{"compound": "NbTe3", "space_group": "No. 11", "method": "r2SCAN+rVV10", "states at the Fermi level per eV per atom of its element (Nb 4d)": 0.63, "states at the Fermi level per eV per atom of its element (Te 5s)": 0.015, "states at the Fermi level per eV per atom of its element (Te 5p)": 0.22}
{"compound": "Ir2CuAl8", "space_group": "No. 71", "method": "r²SCAN", "states at the Fermi level per eV per atom of its element (Ir 5d)": 0.14, "states at the Fermi level per eV per atom of its element (Cu 3d)": 0.087, "states at the Fermi level per eV per atom of its element (Al 3p)": 0.14}
{"compound": "Y8PtSe4S3", "space_group": "R-3m", "method": "r²SCAN", "states at the Fermi level per eV per atom of its element (Y 4d)": 0.55, "states at the Fermi level per eV per atom of its element (Pt 5d)": 0.045, "states at the Fermi level per eV per atom of its element (Se 4p)": 0.067, "states at the Fermi level per eV per atom of its element (S 3p)": 0.038}
{"compound": "Ba3Mg2Al7", "space_group": "R-3m", "method": "r²SCAN", "states at the Fermi level per eV per atom of its element (Ba 5d)": 0.51, "states at the Fermi level per eV per atom of its element (Al 3p)": 0.39}